When antipolar orthorhombic (Pbca) HfO2 with Si on 12.5% of the cation sites, with the dopants clustered on neighbouring sites (stress-free, Hf28Si4O64 cell) is calculated with HSE06 on r2SCAN+rVV10 geometries (remark: not checked against measurements; the monoclinic phase is strongly distorted), the energy relative to the m-phase is 119.6 meV per formula unit.
We ran ωB97M-V//ωB97X-D3(BJ) on the gas-phase ion-pair formation e⁻ + Ir(iPr-amd)(CO)2 → Ir(CO)2⁻ + iPr-amd⁺ (rearranged) + e⁻ (iPr-amd: N,N'-diisopropylacetamidinato) (remark: not checked against measurements) and found that its thermochemical threshold Eth(0 K) is 8.24 eV.
When a Zn atom (bonded to 4 O at 1.91 to 2.02 Å) in amorphous Ga-Zn oxide (Ga:Zn = 2:1) (defect-free, quenched sample 2) is calculated with r2SCAN (remark: such values missed their lab check; a learned potential made the glass), the C_Q (e²qQ/h) of ⁶⁷Zn is 21.1 MHz and the asymmetry ηQ of the quadrupole coupling tensor is 0.17.
When an In atom (bonded to 6 O at 2.09 to 2.47 Å) in glassy InGaZnO4 (defect-free, quenched sample 5) is calculated with HSE06 on r2SCAN geometries (remark: such values missed their lab check, which had only other elements; a learned potential made the glass), the ¹¹⁵In nuclear quadrupole coupling constant (C_Q) is 141 MHz.
We ran transition-state theory on r2SCAN+rVV10 on MoF6 adsorbed on a full inhibitor layer of acetic acid (bound by AcOH + NH2* → C2H3O2* + NH3; 4.3 per nm²) on a-Si3N4 with an areal density of 4.3 per nm² for NH2 and 4.3 per nm² for NH (1.16 nm² cell, gas at 10 Pa) (remark: not checked against measurements; one patch of a glass that a learned potential made; the slab has a lower form; with estimated vibrations) and found that its log10 of the fractional coverage of physisorbed or chemisorbed intact molecules in equilibrium with the gas at 400 °C, not counting reactions is -7.8.
We ran r2SCAN on an O atom (bonded to 3 Ga; 2.55 Å from the defect) at interstitial H (charge -1; as a hydroxyl; nearest metals In at 2.7 Å, In at 2.8 Å, In at 2.9 Å, Ga at 2.9 Å and Ga at 2.9 Å) in a-In–Ga–Zn–O with cation ratio In:Ga:Zn = 2:1:1 (remark: not checked against measurements; a learned potential made the glass; metals trap two of the electrons, and in HSE06 such forms are almost never as stable as charge +1; includes a lasting rearrangement of the glass; without the cell's charged background, about 0.2 eV higher per unit of positive charge; with the core hole its sign may differ) and found that its O 1s binding energy shift in the initial-state approximation, relative to the O mean in the pristine film is 0.29 eV and its initial-state contribution to the O 1s binding energy shift, referenced to the same atom with no defect present is 0.17 eV.
We ran RPBE on an Al adatom on Ni(111) (remark: the same calculation in r2SCAN+rVV10 missed its lab check on barriers) and found that its minimum activation energy for surface diffusion by hopping is 0.069 eV.
When a gallium dangling bond back-bonded to three nitrogen atoms near the interface of HfO2 with the (0001) surface of GaN (0.7 Å into the GaN from interface 1, the Ga face, (0001), of GaN against HfO2, total charge 0, reaction: Ga• + H2 → Ga-H + H) is calculated with RPBE (remark: one path at one site in one model; the end was held apart, and is no minimum; the released atom ends up bonded, not free; a doubtful saddle; no saddle lies above both ends; not checked against measurements), the reverse activation energy is 0.00 eV.